DFT results

| Compound | Space group | Theory | Result |
|---|---|---|---|
| Sc6Ga2ON | Fm-3m | r2SCAN | principal component of the electric field gradient at the nitrogen site 0.00 ×10²¹ V/m² |
| KCaMoF6 (potassium calcium molybdenum fluoride) | P-31c | r2SCAN+U | principal component of the electric field gradient at the fluorine site 6.94 ×10²¹ V/m²; fluorine electric field gradient (EFG) asymmetry parameter 0.27 |
| YMgGe | I4/mmm | r2SCAN | principal component of the electric field gradient at the yttrium site 2.32 ×10²¹ V/m²; yttrium electric field gradient (EFG) asymmetry parameter 0.00; principal component of the electric field gradient at the magnesium site 0.46 ×10²¹ V/m²; magnesium electric field gradient (EFG) asymmetry parameter 0.28; absolute value of eQV_zz/h at the magnesium nucleus 2.22 MHz; maximum magnesium nuclear quadrupole resonance (NQR) frequency 0.656 MHz |
| intermetallic MgIn2 | P2/m | r2SCAN | principal component of the electric field gradient at the magnesium site -0.03 ×10²¹ V/m² |
| Sr2Rh4PdSb3 (strontium rhodium palladium antimonide) | P-4m2 | r2SCAN | principal component of the electric field gradient at the strontium site 1.41 ×10²¹ V/m²; strontium electric field gradient (EFG) asymmetry parameter 0.91; absolute value of eQV_zz/h at the strontium nucleus 10.4 MHz; maximum strontium nuclear quadrupole resonance (NQR) frequency 1.62 MHz; principal component of the electric field gradient at the palladium site 0.26 ×10²¹ V/m²; palladium electric field gradient (EFG) asymmetry parameter 0.00 |
| intermetallic SrPtAl | Pnma | r2SCAN | principal component of the electric field gradient at the strontium site 3.03 ×10²¹ V/m²; strontium electric field gradient (EFG) asymmetry parameter 0.56; absolute value of eQV_zz/h at the strontium nucleus 22.3 MHz; maximum strontium nuclear quadrupole resonance (NQR) frequency 3.62 MHz; principal component of the electric field gradient at the aluminum site 1.48 ×10²¹ V/m²; aluminum electric field gradient (EFG) asymmetry parameter 0.63 |
| CaSc2Ni2 | P4/mbm | r2SCAN | principal component of the electric field gradient at the calcium site 5.07 ×10²¹ V/m²; calcium electric field gradient (EFG) asymmetry parameter 0.00; absolute value of eQV_zz/h at the calcium nucleus 5.00 MHz; maximum calcium nuclear quadrupole resonance (NQR) frequency 1.07 MHz; principal component of the electric field gradient at the scandium site 3.08 ×10²¹ V/m²; scandium electric field gradient (EFG) asymmetry parameter 0.03 |
| NH4Eu(SO4)2 | P2_1/c | r2SCAN+rVV10 | principal component of the electric field gradient at the nitrogen site 0.40 ×10²¹ V/m²; nitrogen electric field gradient (EFG) asymmetry parameter 0.76; absolute value of eQV_zz/h at the nitrogen nucleus 0.196 MHz; maximum nitrogen nuclear quadrupole resonance (NQR) frequency 0.184 MHz |
| NaVCl4 (sodium vanadium chloride) | C2/c | r2SCAN+U+rVV10 | principal component of the electric field gradient at the sodium site -0.48 ×10²¹ V/m²; sodium electric field gradient (EFG) asymmetry parameter 0.88; absolute value of eQV_zz/h at the sodium nucleus 1.20 MHz; maximum sodium nuclear quadrupole resonance (NQR) frequency 0.675 MHz; principal component of the electric field gradient at the vanadium site -8.13 ×10²¹ V/m²; vanadium electric field gradient (EFG) asymmetry parameter 0.01 |
| SrLaAuO3 | Cmcm | r2SCAN | principal component of the electric field gradient at the strontium site 5.19 ×10²¹ V/m²; strontium electric field gradient (EFG) asymmetry parameter 0.03; absolute value of eQV_zz/h at the strontium nucleus 38.3 MHz; maximum strontium nuclear quadrupole resonance (NQR) frequency 6.38 MHz; principal component of the electric field gradient at the lanthanum site 22.8 ×10²¹ V/m²; lanthanum electric field gradient (EFG) asymmetry parameter 0.70 |
| PbYb2S4 (lead ytterbium sulfide) | Pnma | r2SCAN+rVV10 | principal component of the electric field gradient at the lead site -30.1 ×10²¹ V/m²; lead electric field gradient (EFG) asymmetry parameter 0.06 |
| intermetallic Hf2Ni2Ga | P4/mbm | r2SCAN | principal component of the electric field gradient at the hafnium site 17.9 ×10²¹ V/m²; hafnium electric field gradient (EFG) asymmetry parameter 0.64; absolute value of eQV_zz/h at the hafnium nucleus 1457 MHz; maximum hafnium nuclear quadrupole resonance (NQR) frequency 299 MHz; principal component of the electric field gradient at the nickel site 5.79 ×10²¹ V/m²; nickel electric field gradient (EFG) asymmetry parameter 0.58 |
| YbCdP2O7 | P-1 | r2SCAN | principal component of the electric field gradient at the cadmium site -4.69 ×10²¹ V/m²; cadmium electric field gradient (EFG) asymmetry parameter 0.85 |
| ordered YSn0.5Ge0.5 | P2_1/m | r2SCAN | principal component of the electric field gradient at the tin site -16.8 ×10²¹ V/m²; tin electric field gradient (EFG) asymmetry parameter 0.34; principal component of the electric field gradient at the germanium site -8.15 ×10²¹ V/m²; germanium electric field gradient (EFG) asymmetry parameter 0.72; absolute value of eQV_zz/h at the germanium nucleus 38.6 MHz; maximum germanium nuclear quadrupole resonance (NQR) frequency 6.16 MHz |
| intermetallic Ti3Ni2Cu | Cmmm | r2SCAN | principal component of the electric field gradient at the nickel site -1.96 ×10²¹ V/m²; nickel electric field gradient (EFG) asymmetry parameter 0.23; absolute value of eQV_zz/h at the nickel nucleus 7.66 MHz; maximum nickel nuclear quadrupole resonance (NQR) frequency 3.86 MHz; principal component of the electric field gradient at the copper site -1.39 ×10²¹ V/m²; copper electric field gradient (EFG) asymmetry parameter 0.07 |
| intermetallic Sc4RhCu2Ag | R-3m | r2SCAN | principal component of the electric field gradient at the silver site -1.41 ×10²¹ V/m²; silver electric field gradient (EFG) asymmetry parameter 0.00 |